DFT results

compound & functional & remark & result & experimental value \\
\hline
HfB2 (10-11)/AgInS2 (101) Schottky contact & r²SCAN+rVV10 with HSE06 band edges & this method failed a lab check: a barrier's change between two metals on one substrate & Schottky barrier Φn 0.137 eV; Schottky barrier Φp 1.32 eV & - \\
P63/mmc MnAs(10-10) on I-42d CuInS2(110) & r²SCAN+rVV10 with HSE06 band edges & this method failed a lab check: a barrier's change between two metals on one substrate & Schottky barrier Φn 0.543 eV; Schottky barrier Φp 0.645 eV & - \\
Im-3m K(110) on R-3m NaHoS2(10-14) & r²SCAN+rVV10 with HSE06 band edges & this method failed a lab check: a barrier's change between two metals on one substrate; 4f levels left out & Schottky barrier Φn 0.109 eV; Schottky barrier Φp 3.00 eV & - \\
PtGe (011)/Ta2O5 (100) Schottky contact & r²SCAN+rVV10 with HSE06 band edges & this method failed a lab check: a barrier's change between two metals on one substrate & Schottky barrier Φn 0.538 eV; Schottky barrier Φp 4.15 eV & - \\
Er3Si5 on GaAs(001) & r²SCAN with HSE06 band edges & this method failed a lab check: a barrier's change between two contacts on one III–V crystal; this method failed a lab check: a barrier's change between two nitrides or other such compounds on Si or Ge; 4f levels left out & Schottky barrier Φn 0.287 eV; Schottky barrier Φp 0.939 eV & - \\
V3B4 (001)/RbYS2 (10-14) Schottky contact, coincidence cell 2 & r²SCAN+rVV10 with HSE06 band edges & this method failed a lab check: a barrier's change between two metals on one substrate & Schottky barrier Φn 0.698 eV; Schottky barrier Φp 2.52 eV & - \\
NbN/GaAs (110) & r²SCAN with HSE06 band edges & this method failed a lab check: a barrier's change between two contacts on one III–V crystal; this method failed a lab check: a barrier's change between two nitrides or other such compounds on Si or Ge & Schottky barrier Φn 0.740 eV; Schottky barrier Φp 0.486 eV & NbN on GaAs: Schottky barrier for electrons = 0.73 eV (n-type, after 800 C 10 s anneal, I-V) \\
Al (100)/Bi2In4S9 (100) Schottky contact & r²SCAN+rVV10 with HSE06 band edges & this method failed a lab check: a barrier's change between two metals on one substrate & Schottky barrier Φn -0.150 eV; Schottky barrier Φp 2.45 eV & - \\
Au (110)/CaB2O4 (001) Schottky contact & r²SCAN+rVV10 with HSE06 band edges & this method failed a lab check: a barrier's change between two metals on one substrate & Schottky barrier Φn 3.82 eV; Schottky barrier Φp 3.40 eV & - \\
Ta3B2 (100)/Rb2Te (110) Schottky contact & r²SCAN+rVV10 with HSE06 band edges & this method failed a lab check: a barrier's change between two metals on one substrate & Schottky barrier Φn 0.542 eV; Schottky barrier Φp 1.98 eV & - \\
Cu3Au (100)/TbN (100) Schottky contact & r²SCAN+rVV10 with HSE06 band edges & this method failed a lab check: a barrier's change between two metals on one substrate; 4f levels left out & Schottky barrier Φn -0.239 eV; Schottky barrier Φp 0.968 eV & - \\
TaMoN (001)/SrTiO3 (100) Schottky contact & r²SCAN+rVV10 with HSE06 band edges & this method failed a lab check: a barrier's change between two metals on one substrate & Schottky barrier Φn 0.0358 eV; Schottky barrier Φp 3.30 eV & - \\
monoclinic MoTe2 (001)/AlGaAs2 (100) [zincblende (110)] Schottky contact & r²SCAN+rVV10 with HSE06 band edges & this method failed a lab check: a barrier's change between two metals on one substrate & Schottky barrier Φn 1.12 eV; Schottky barrier Φp 0.632 eV & - \\
P6/mmm HfB2(11-20) on Cmc21 Bi2GeO5(100) & r²SCAN+rVV10 with HSE06 band edges & this method failed a lab check: a barrier's change between two metals on one substrate & Schottky barrier Φn 0.311 eV; Schottky barrier Φp 3.22 eV & - \\
1L-MoSi2N4 in contact with WSi2 (110) & r²SCAN+rVV10 with HSE06 band edges & this method failed a lab check: a barrier's change between two contacts, against spectra & Schottky barrier Φn 0.402 eV; Schottky barrier Φp 1.98 eV & - \\
Ag (110)/Ba2Bi2O5 (100) Schottky contact & r²SCAN+rVV10 with HSE06 band edges & this method failed a lab check: a barrier's change between two metals on one substrate & Schottky barrier Φn 0.673 eV; Schottky barrier Φp 2.06 eV & - \\
Mo2N (001)/cubic CdS (100) Schottky contact & r²SCAN+rVV10 with HSE06 band edges & this method failed a lab check: a barrier's change between two metals on one substrate & Schottky barrier Φn 0.451 eV; Schottky barrier Φp 1.66 eV & - \\
Fm-3m CoSi2(111) on P63mc AlN(10-10), fit 2 & r²SCAN+rVV10 with HSE06 band edges & this method failed a lab check: a barrier's change between two metals on one substrate & Schottky barrier Φn 2.46 eV; Schottky barrier Φp 3.18 eV & - \\
WC (10-10)/GaGeTe (0001) Schottky contact & r²SCAN+rVV10 with HSE06 band edges & this method failed a lab check: a barrier's change between two metals on one substrate & Schottky barrier Φn 0.954 eV; Schottky barrier Φp -0.150 eV & - \\
Fm-3m Ag(100) on R-3m Ba2NF(10-14) & r²SCAN+rVV10 with HSE06 band edges & this method failed a lab check: a barrier's change between two metals on one substrate & Schottky barrier Φn 0.876 eV; Schottky barrier Φp 0.962 eV & - \\
Ti (10-10)/GdNbO4 (010) Schottky contact & r²SCAN+rVV10 with HSE06 band edges & this method failed a lab check: a barrier's change between two metals on one substrate; 4f levels left out & Schottky barrier Φn 0.897 eV; Schottky barrier Φp 4.29 eV & - \\
Zr (0001)/ε-GaSe (0001) Schottky contact & r²SCAN+rVV10 with HSE06 band edges & this method failed a lab check: a barrier's change between two metals on one substrate & Schottky barrier Φn 1.32 eV; Schottky barrier Φp 0.457 eV & - \\
ScS (100)/InVO4 (001) Schottky contact & r²SCAN+rVV10 with HSE06 band edges & this method failed a lab check: a barrier's change between two metals on one substrate & Schottky barrier Φn 0.451 eV; Schottky barrier Φp 4.20 eV & - \\
Yb/CdS (0001) & r²SCAN with HSE06 band edges & this method failed a lab check: a barrier's change between two contacts on one III–V crystal; this method failed a lab check: a barrier's change between two nitrides or other such compounds on Si or Ge & Schottky barrier Φn 0.0585 eV; Schottky barrier Φp 2.10 eV & - \\
TiSe2 (0001)/AgBr (111) Schottky contact & r²SCAN+rVV10 with HSE06 band edges & this method failed a lab check: a barrier's change between two metals on one substrate & Schottky barrier Φn 1.44 eV; Schottky barrier Φp 0.503 eV & - \\
Yb3Si5 on InAlP2(001) & r²SCAN with HSE06 band edges & this method failed a lab check: a barrier's change between two contacts on one III–V crystal; this method failed a lab check: a barrier's change between two nitrides or other such compounds on Si or Ge & Schottky barrier Φn 0.330 eV; Schottky barrier Φp 1.90 eV & - \\
ScAl3 (110)/MoO3 (100) Schottky contact & r²SCAN+rVV10 with HSE06 band edges & this method failed a lab check: a barrier's change between two metals on one substrate & Schottky barrier Φn 0.121 eV; Schottky barrier Φp 3.08 eV & - \\
Sb(0001) on CaCO3(10−14) (calcite structure) & r²SCAN+rVV10 with HSE06 band edges & - & Schottky barrier Φn 3.85 eV & - \\
P42/mnm IrO2(100) on R3m BaTiO3(11-20) & r²SCAN+rVV10 with HSE06 band edges & this method failed a lab check: a barrier's change between two metals on one substrate & Schottky barrier Φn 1.16 eV; Schottky barrier Φp 2.51 eV & - \\
Ag (110)/CaAgP (10-10) Schottky contact & r²SCAN+rVV10 with HSE06 band edges & this method failed a lab check: a barrier's change between two metals on one substrate & Schottky barrier Φn 0.112 eV; Schottky barrier Φp 0.0301 eV & - \\
P63/mmc Nb4AlC3(0001) on P212121 BaGeO3(001) & r²SCAN+rVV10 with HSE06 band edges & this method failed a lab check: a barrier's change between two metals on one substrate & Schottky barrier Φn 0.459 eV; Schottky barrier Φp 5.05 eV & - \\
LiPd (0001)/GaPO4 (0001) Schottky contact, coincidence cell 2 & r²SCAN+rVV10 with HSE06 band edges & this method failed a lab check: a barrier's change between two metals on one substrate & Schottky barrier Φn 0.332 eV; Schottky barrier Φp 6.38 eV & - \\